DFT results

Formula & Case & Functional & Remark & Result \\
\hline
rupture of the Si-O bond in Si(OH)3-OC2H5, a deposited SiO2 cluster model, by HF (aq) & 3 extra explicit H2O, [etchant] = 1 M, associative pathway & PBE0-D3(BJ)/SMD//B3LYP-D4 & this method missed its lab check; in ωB97M-V/SMD it lies below a neighboring minimum, so is no barrier from that side & Gibbs free energy of TS2 (2 H transfers) relative to the separated reactants at 25 °C 45.4 kJ mol⁻¹ \\
aqueous cleavage of the Si-O bond of Si((CH2)3NH2)(OH)2-OSiH3 (a cluster model of a low-k film or a silane's monolayer) by acid hydrolysis with H3O⁺ & 3 extra explicit H2O, [etchant] = 1 M, associative pathway & LC-ωPBE-D3(BJ)/SMD//B3LYP-D4 & this method missed its lab check; in ωB97M-V/SMD it lies below a neighboring minimum, so is no barrier from that side & relative free energy of the second transition structure (H transfer) at 25 °C, with the sum of the isolated reactants set to zero 54.6 kJ mol⁻¹; free energy of the third transition state (Si-O bond breaking with hydrogen transfer) with respect to the isolated reactants at 25 °C 48.6 kJ mol⁻¹ \\
the aqueous cleavage of the Si-N bond of Si(OH)3-N(CH3)SiH3 (a cluster model of SiCN) by water (helped by H3PO4) & 3 further explicit waters, etchant at 1 mol/L, associative path & LC-ωPBE-D3(BJ)/SMD//B3LYP-D4 & this method missed its lab check; in ωB97M-V/SMD it lies below a neighboring minimum, so is no barrier from that side & relative free energy of the second transition structure (H transfer) at 25 °C, with the sum of the isolated reactants set to zero 10.1 kJ mol⁻¹; ΔG(TS3, Si–N cleavage) vs. separated reactants at 25 °C 21.2 kJ mol⁻¹ \\
reaction Si(CH3)2(NH2)-NHSiH3 + HF + H3PO4 (aq, Si-N cleavage, SiCN cluster model) & 3 additional explicit water molecules, 1 M preassociated etchant, associative pathway & PBE0-D3(BJ)/SMD//B3LYP-D4 & this method missed its lab check; in ωB97M-V/SMD it lies below a neighboring minimum, so is no barrier from that side & relative free energy of the second transition structure (H transfer) at 25 °C, with the sum of the isolated reactants set to zero -25.1 kJ mol⁻¹ \\
tin silicate model compound Si(OH)3-OSn(OH)3 undergoing Si–O cleavage by H3PO4 in aqueous medium & 3 extra explicit H2O, [etchant] = 1 M, associative pathway & ωB97M-V/C-PCM//B3LYP-D4 & this method missed its lab check; in ωB97M-V/SMD it lies below a neighboring minimum, so is no barrier from that side; includes the metal's uptake of water; the metal may hold too few waters; forms with a further bridge, which can be much lower, were left out & relative free energy of the second transition structure (H transfer) at 25 °C, with the sum of the isolated reactants set to zero -29.6 kJ mol⁻¹; ΔG_TS4 relative to the sum of the isolated reactants (H transfer, T = 25 °C) 0.6 kJ mol⁻¹ \\
wet-etch cleavage of the B–N linkage in B(NH2)2–NHB(NH2)2 by HF2⁻ in aqueous solution, a cluster model for boron nitride & 3 extra explicit H2O, [etchant] = 1 M, associative pathway & LC-ωPBE-D3(BJ)/SMD//B3LYP-D4 & this method missed its lab check; in ωB97M-V/SMD it lies below a neighboring minimum, so is no barrier from that side & relative free energy of the second transition structure (H transfer) at 25 °C, with the sum of the isolated reactants set to zero 49.3 kJ mol⁻¹; free energy of the third activated complex (H transfer) relative to the sum of the individual reactant free energies at 25 °C 44.9 kJ mol⁻¹ \\
the aqueous oxidation of the Ge-Ge bond of GeH2(OH)-GeH3 (a cluster model of germanium) by H2O2 with HF & 3 further explicit waters, etchant at 1 mol/L, its parts already together, multistep oxidation & ωB97M-V/C-PCM//B3LYP-D4 & this method missed its lab check; probably too high, as this functional overestimates saddles with a long O-O bond & Gibbs energy of the second transition state relative to the separated reactants (Ge-F forms, Ge-O forms, Ge-Ge breaks, O-O breaks and H transfer, 25 °C) 123.1 kJ/mol \\
oxidative attack of H2SO5 on the Si–Ge bond of the SiH(OH)2–GeH3 cluster model of SiGe in water & 3 extra waters included explicitly, relative to the preassociated etchant at 1 M, multistep oxidation path & r²SCAN-D4/SMD//B3LYP-D4 & this method missed its lab check; in ωB97M-V/SMD it lies below a neighboring minimum, so is no barrier from that side & relative free energy of the second transition structure (H transfer) at 25 °C, with the sum of the isolated reactants set to zero 32.5 kJ mol⁻¹ \\
aqueous cleavage of the Si-O bond of Si-OH at a corner of the cube Si8O12, whose other corners bear H (a cluster model of SiO2) by water & associative reaction in pure water with 3 more waters included explicitly & PBE0-D3(BJ)/SMD//B3LYP-D4 & this method missed its lab check; in ωB97M-V/SMD it lies below a neighboring minimum, so is no barrier from that side & Gibbs free energy of TS2 (2 H transfers) relative to the separated reactants at 25 °C 85.5 kJ mol⁻¹; Gibbs free energy of TS3 (2 H transfers) relative to the separated reactants at 25 °C 83.4 kJ mol⁻¹ \\
the aqueous cleavage of the Si-O bond of SiF3-OGa(OH)2(H2O) (a cluster model of a silicate of Ga) by acid hydrolysis with H3O⁺ & 3 further explicit waters, etchant at 1 mol/L, associative path & r²SCAN-D4/SMD//B3LYP-D4 & this method missed its lab check; in ωB97M-V/SMD it lies below a neighboring minimum, so is no barrier from that side; includes the metal's uptake of water; the metal may hold too few waters; forms with a further bridge, which can be much lower, were left out & relative free energy of the second transition structure (H transfer) at 25 °C, with the sum of the isolated reactants set to zero -6.2 kJ mol⁻¹ \\
oxidative attack of Br2 on the Cd–Te bond of the Cd(OH)(H2O)2–TeH cluster model of CdTe in water & stepwise oxidative pathway, 1 M etchant, 3 added explicit waters & ωB97M-V/C-PCM//B3LYP-D4 & this method missed its lab check; no saddle was found, so a constrained structure stands in for it; in ωB97M-V/SMD it lies below a neighboring minimum, so is no barrier from that side; a structure keeps a stray imaginary mode; includes the metal's uptake of water; the metal may hold too few waters & free energy of the second transition state (Br–Br bond breaking) with respect to the isolated reactants at 25 °C -78.3 kJ mol⁻¹ \\
aqueous-phase Si–As bond cleavage of SiH2(OH)–AsH2 by the NH2O⁻ anion (cluster model of Si doped with As) & 3 extra explicit H2O, [etchant] = 1 M, associative pathway & PBE0-D3(BJ)/SMD//B3LYP-D4 & this method missed its lab check; in ωB97M-V/SMD it lies below a neighboring minimum, so is no barrier from that side & G_rel(TS2) at 25 °C (Si–As bond rupture, isolated reactants = 0) -3.4 kJ mol⁻¹ \\
the aqueous cleavage of the Si-N bond of Si(SiH3)3-NHSiH3 (a cluster model of silicon-rich nitride) by HF with H3O⁺ & 3 further explicit waters, etchant at 1 mol/L, its parts already together, associative path & r²SCAN-D4/SMD//B3LYP-D4 & this method missed its lab check; no saddle was found, so a constrained structure stands in for it & G_rel(TS2) at 25 °C (Si–N bond rupture, isolated reactants = 0) 12.9 kJ mol⁻¹ \\
aqueous SiH3-GeH3 + NH2O⁻ reaction (Si–Ge cleavage, SiGe cluster model) & 3 extra explicit H2O, [etchant] = 1 M, associative pathway & ωB97M-V/SMD//B3LYP-D4 & this method missed its lab check; no saddle was found, so a constrained structure stands in for it & G_rel(TS2) at 25 °C (Si–Ge bond rupture, isolated reactants = 0) 9.5 kJ mol⁻¹ \\
solution-phase Si-Si bond oxidation of SiF3-SiH2OH (Si cluster model, oxidizer: H2O2, solvent: water) & stepwise oxidative pathway, 1 M etchant, 3 added explicit waters & r²SCAN-D4/SMD//B3LYP-D4 & this method missed its lab check; in ωB97M-V/SMD it lies below a neighboring minimum, so is no barrier from that side & relative free energy of the second transition structure (H transfer) at 25 °C, with the sum of the isolated reactants set to zero 6.4 kJ mol⁻¹ \\
reaction of H3PO4 with Si(OH)F2–OSiH3 (model compound for SiO2) that cleaves the Si–O linkage in aqueous solution & 2 extra explicit H2O, [etchant] = 1 M, associative pathway & PBE0-D3(BJ)/SMD//B3LYP-D4 & this method missed its lab check; in ωB97M-V/SMD it lies below a neighboring minimum, so is no barrier from that side & relative free energy of the second transition structure (H transfer) at 25 °C, with the sum of the isolated reactants set to zero 42.7 kJ mol⁻¹; ΔG(TS3, Si–O cleavage) vs. separated reactants at 25 °C 44.4 kJ mol⁻¹ \\
the aqueous cleavage of the Si-Si bond of SiH2(SiH3)-SiH3 (a cluster model of silicon) by HF2⁻ & 6 further explicit waters, etchant at 1 mol/L, associative path & PBE0-D3(BJ)/SMD//B3LYP-D4 & this method missed its lab check; no saddle was found, so a constrained structure stands in for it & G_TS2 − ΣG(isolated reactants) at 25 °C (cleavage of the Si–Si bond and transfer of H) 115.8 kJ mol⁻¹; ΔG(TS3) vs. separated reactants (Si–F formation, H transfer, 25 °C) 118.3 kJ mol⁻¹ \\
hydrolysis of SiH3–GeH3 (a cluster mimicking SiGe) at the Si–Ge bond promoted by H3PO4(aq) & explicit solvation by 3 extra waters, 1 molar etchant, direct channel, not via an adduct & LC-ωPBE-D3(BJ)/SMD//B3LYP-D4 & this method missed its lab check; in ωB97M-V/SMD it lies below a neighboring minimum, so is no barrier from that side & Gibbs free energy of TS2 (2 H transfers) relative to the separated reactants at 25 °C 118.3 kJ mol⁻¹ \\
the aqueous cleavage of the Ti-N bond of Ti(OOH)(OH)2-NHTi(OH)3 (a cluster model of titanium nitride in peroxide) by HF2⁻ & 3 further explicit waters, etchant at 1 mol/L, a path on which the metal first binds the new group & LC-ωPBE-D3(BJ)/SMD//B3LYP-D4 & this method missed its lab check; no saddle was found, so a constrained structure stands in for it; a structure keeps a stray imaginary mode; includes the metal's uptake of water; the metal may hold too few waters; forms with a further bridge, which can be much lower, were left out & G_rel(TS2) at 25 °C (Ti–N bond rupture, isolated reactants = 0) -14.4 kJ mol⁻¹ \\
Ge–Ge bond oxidation in GeH(GeH3)(OH)-GeH3 (a germanium cluster model) by H2SO5 in aqueous solution & 3 extra waters included explicitly, relative to the preassociated etchant at 1 M, multistep oxidation path & PBE0-D3(BJ)/SMD//B3LYP-D4 & this method missed its lab check; in ωB97M-V/SMD it lies below a neighboring minimum, so is no barrier from that side & relative free energy of the second transition structure (H transfer) at 25 °C, with the sum of the isolated reactants set to zero 16.4 kJ mol⁻¹ \\
the aqueous cleavage of the Al-N bond of Al(OH)F(H2O)-NHAl(OH)2(H2O) (a cluster model of AlN) by H3PO4 & 3 further explicit waters, etchant at 1 mol/L, a path on which the metal first binds the new group & LC-ωPBE-D3(BJ)/SMD//B3LYP-D4 & this method missed its lab check; no saddle was found, so a constrained structure stands in for it; includes the metal's uptake of water; the metal may hold too few waters; forms with a further bridge, which can be much lower, were left out & G_rel(TS2) at 25 °C (Al–N bond rupture, isolated reactants = 0) -4.3 kJ mol⁻¹ \\
aqueous cleavage of the Si-O bond of Si(OH)2-O in the ring Si(OH)2O(SiH2O)3 (a cluster model of SiO2) by HF2⁻ with NH4⁺ & 3 additional explicit water molecules, 1 M preassociated etchant, associative pathway & ωB97M-V/C-PCM//B3LYP-D4 & this method missed its lab check; in ωB97M-V/SMD it lies below a neighboring minimum, so is no barrier from that side & relative free energy of the second transition structure (H transfer) at 25 °C, with the sum of the isolated reactants set to zero 38.2 kJ mol⁻¹ \\
aqueous cleavage of the Sn-O bond of Sn(CH3)2(OH)-OSn(OH)2CH3 (a cluster model of a tin-oxo resist) by F⁻ & extra explicit waters: 3, etchant: 1 M, path: new group binds to the metal first & ωB97M-V/SMD//B3LYP-D4 & this method missed its lab check; no saddle was found, so a constrained structure stands in for it; includes the metal's uptake of water; the metal may hold too few waters; forms with a further bridge, which can be much lower, were left out & G_rel(TS2) at 25 °C (Sn–O bond rupture, isolated reactants = 0) 16.2 kJ mol⁻¹ \\
the aqueous oxidation of the Si-Ge bond of Si(GeH3)2(OH)-GeH3 (a cluster model of SiGe) by H2O2 with HCl & 3 further explicit waters, etchant at 1 mol/L, its parts already together, multistep oxidation & ωB97M-V/C-PCM//B3LYP-D4 & this method missed its lab check; a structure keeps a stray imaginary mode & Gibbs energy of the second transition state relative to the separated reactants (Si-O forms, Ge-O forms, Si-Ge breaks and O-O breaks, 25 °C) 101.9 kJ/mol \\